TiNb3Mn4 in P4/mmm
functional: DFT (r2SCAN)
Vzz(Ti): -0.44 ×10²¹ V/m²
quadrupole asymmetry parameter for titanium: 0.00
magnitude of the Ti quadrupole coupling constant: 2.63 MHz
highest ν_NQR(Ti): 0.563 MHz

CaB3O4(OH)3 in P21/c
functional: DFT (r2SCAN)
electron occupation of the 1s subshell per hydrogen atom: 0.4
hydrogen 1s band centre (filled states only, valence band top at zero): -6.00 eV
electron occupation of the 2p subshell per boron atom: 1.1
boron 2p band centre (filled states only, valence band top at zero): -4.98 eV
electron occupation of the 2p subshell per oxygen atom: 5.0
oxygen 2p band centre (filled states only, valence band top at zero): -2.84 eV

K3Ca2PtO6 in C2/m, monoclinic
functional: DFT (r2SCAN)
free-carrier plasma frequency: 0.76 eV
rms band velocity at the Fermi level: 0.79 ×10⁵ m/s
product of electrical resistivity ρ and carrier mean free path λ: 71.6 ×10⁻¹⁶ Ω m²
minimum plasma energy ħω_p: 0.58 eV
ħω_p (max): 0.91 eV
resistivity × MFP along the best axis: 50.4 ×10⁻¹⁶ Ω m²

Ce2MgNi2 in P4/mbm, tetragonal
functional: DFT (r2SCAN)
average QTAIM charge of Ce: 1.05 e
average QTAIM charge of Mg: 0.90 e
average QTAIM charge of Ni: -1.50 e